First-principles data

crystal & symmetry & case & theory & result \\
\hline
chalcopyrite magnesium silicon phosphide & - & shear strain of +1.5% between the [100] and [001] directions & GGA-PBEsol & wavenumber of the lowest-lying optical phonon at the Brillouin zone centre (negative if imaginary) 114.8 cm-1 \\
La$_{3}$Rb$_{3}$S$_{3}$SeTe$_{2}$ & Cm & cell parameters taken from K$_{3}$La$_{3}$S$_{3}$Te$_{2}$Se & GGA-PBEsol & wavenumber of the lowest-lying optical phonon at the Brillouin zone centre (negative if imaginary) 59.25 cm-1; mean electronic dielectric constant ε$_{∞}$ 5.730; directionally averaged long-wavelength refractive index 2.394 \\
BaMg$_{5}$P$_{4}$ & P-3m1 & +0.75% strain applied along the [1-100] axis & GGA-PBEsol & wavenumber of the lowest-lying optical phonon at the Brillouin zone centre (negative if imaginary) 74.31 cm-1; mean electronic dielectric constant ε$_{∞}$ 9.191; directionally averaged long-wavelength refractive index 3.032 \\
Al$_{2}$As$_{5}$Ga$_{2}$In & Cm & (010) plane strained biaxially by -2.4% & PET-OMAD-S+D3(BJ) (machine-learned potential) & wavenumber of the lowest-lying optical phonon at the Brillouin zone centre (negative if imaginary) 43.88 cm-1 \\
SrScAgS3 & Cmcm & - & r²SCAN & wavenumber of the lowest-lying optical phonon at the Brillouin zone centre (negative if imaginary) 48.29 cm-1; mean electronic dielectric constant ε$_{∞}$ 6.595; directionally averaged long-wavelength refractive index 2.568 \\
Nb$_{2}$Rh & I4/mcm & - & PET-OMat-S (machine-learned potential) & wavenumber of the lowest-lying optical phonon at the Brillouin zone centre (negative if imaginary) 69.68 cm-1 \\
BeTe$_{5}$Zn$_{4}$ & I-4m2 & - & GGA-PBEsol & wavenumber of the lowest-lying optical phonon at the Brillouin zone centre (negative if imaginary) 43.37 cm-1; mean electronic dielectric constant ε$_{∞}$ 8.711; average lattice thermal conductivity at 300 K 14.12 W m-1 K-1; κ$_{L}$ perpendicular to c at 300 K 15.90 W m-1 K-1; orientation-averaged phonon thermal conductivity at 300 K for isotopically pure material 14.67 W m-1 K-1; directionally averaged long-wavelength refractive index 2.951 \\
V6SiAs & Pm-3 & - & PET-MAD-S 1.6 (machine-learned potential) & wavenumber of the lowest-lying optical phonon at the Brillouin zone centre (negative if imaginary) 151.6 cm-1 \\